Calculated properties

At the ωB97M-V without VV10//ωB97X-D3(BJ) level, gaseous LaH(OMe)2 (name: hydridodimethoxolanthanum) (remark: not checked against measurements) shows a mean static electronic polarisability of 13.1 Å^3. According to ωB97M-V without VV10//ωB97X-D3(BJ), gaseous GeH2(NMe2) (name: (dimethylamido)dihydridogermanium) (remark: not checked against measurements) has a mean static electronic polarisability of 11.3 Å^3. According to ωB97M-V without VV10//ωB97X-D3(BJ), gaseous Ga(NEt2)3 (name: tris(diethylamido)gallium) (remark: not checked against measurements) has a mean static electronic polarisability of 30.2 Å^3. At the ωB97M-V without VV10//ωB97X-D3(BJ) level, gaseous Sn(NEtMe)3 (name: tris(ethylmethylamido)tin) (remark: not checked against measurements) shows a mean static electronic polarisability of 29.5 Å^3. At the ωB97M-V without VV10//ωB97X-D3(BJ) level, gaseous HfF4(NH3) (name: amminetetrafluorohafnium) (remark: not checked against measurements) shows a mean static electronic polarisability of 6.98 Å^3. At the ωB97M-V without VV10//ωB97X-D3(BJ) level, gaseous MoOCl4 (name: tetrachlorooxomolybdenum) (remark: not checked against measurements) shows a mean static electronic polarisability of 16.2 Å^3. According to ωB97M-V without VV10//ωB97X-D3(BJ), gaseous Ir(thd)(CO) (name: carbonyl(2,2,6,6-tetramethyl-3,5-heptanedionato)iridium) (remark: not checked against measurements) has a mean static electronic polarisability of 30.0 Å^3. At the ωB97M-V without VV10//ωB97X-D3(BJ) level, gaseous SiF(OSiH3) (name: fluoro(siloxo)silicon) (remark: not checked against measurements) shows a mean static electronic polarisability of 8.57 Å^3. According to ωB97M-V without VV10//ωB97X-D3(BJ), gaseous YBr2 (name: yttrium dibromide) (remark: not checked against measurements) has a mean static electronic polarisability of 19.0 Å^3. According to ωB97M-V without VV10//ωB97X-D3(BJ), gaseous P(NMe2)2 (name: bis(dimethylamido)phosphorus) (remark: not checked against measurements) has a mean static electronic polarisability of 15.3 Å^3. At the ωB97M-V without VV10//ωB97X-D3(BJ) level, gaseous ClF2 (name: chlorine difluoride) (remark: not checked against measurements) shows a mean static electronic polarisability of 3.82 Å^3. At the ωB97M-V without VV10//ωB97X-D3(BJ) level, gaseous CHBrI (name: bromoiodomethyl radical) (remark: not checked against measurements) shows a mean static electronic polarisability of 10.4 Å^3. At the ωB97M-V without VV10//ωB97X-D3(BJ) level, gaseous NbBr3 (name: niobium tribromide) (remark: not checked against measurements) shows a mean static electronic polarisability of 17.3 Å^3. According to ωB97M-V without VV10//ωB97X-D3(BJ), gaseous CH2Cl (name: chloromethyl radical) (remark: not checked against measurements) has a mean static electronic polarisability of 4.31 Å^3. According to ωB97M-V without VV10//ωB97X-D3(BJ), gaseous WI6 (name: tungsten hexaiodide) (remark: not checked against measurements) has a mean static electronic polarisability of 44.1 Å^3. According to ωB97M-V without VV10//ωB97X-D3(BJ), gaseous Y(OMe)3 (name: trimethoxoyttrium) (remark: not checked against measurements) has a mean static electronic polarisability of 13.6 Å^3. At the ωB97M-V without VV10//ωB97X-D3(BJ) level, gaseous Pt(CO)2(NH3) (name: amminedicarbonylplatinum) (remark: not checked against measurements) shows a mean static electronic polarisability of 12.0 Å^3. According to ωB97M-V without VV10//ωB97X-D3(BJ), gaseous SeH(NEtMe) (name: (ethylmethylamido)hydridoselenium) (remark: not checked against measurements) has a mean static electronic polarisability of 11.5 Å^3. At the ωB97M-V without VV10//ωB97X-D3(BJ) level, gaseous Mn(CO)2 (name: dicarbonylmanganese) (remark: not checked against measurements) shows a mean static electronic polarisability of 13.2 Å^3. According to ωB97M-V without VV10//ωB97X-D3(BJ), gaseous Rh(acac) (name: (acetylacetonato)rhodium) (remark: not checked against measurements; a ground state's spin is unsure; spin-contaminated) has a mean static electronic polarisability of 15.6 Å^3. At the ωB97M-V without VV10//ωB97X-D3(BJ) level, gaseous ScCl3(NH3) (name: amminetrichloroscandium) (remark: not checked against measurements) shows a mean static electronic polarisability of 13.0 Å^3. According to ωB97M-V without VV10//ωB97X-D3(BJ), gaseous ZrH3(SH) (name: trihydrido(sulfanyl)zirconium) (remark: not checked against measurements) has a mean static electronic polarisability of 10.6 Å^3. At the ωB97M-V without VV10//ωB97X-D3(BJ) level, gaseous Ta(NtBu)(NEt2)2 (name: (tert-butylimido)bis(diethylamido)tantalum) (remark: not checked against measurements) shows a mean static electronic polarisability of 33.6 Å^3. According to ωB97M-V without VV10//ωB97X-D3(BJ), gaseous BMe(OMe) (name: methoxo(methyl)boron) (remark: not checked against measurements) has a mean static electronic polarisability of 7.76 Å^3.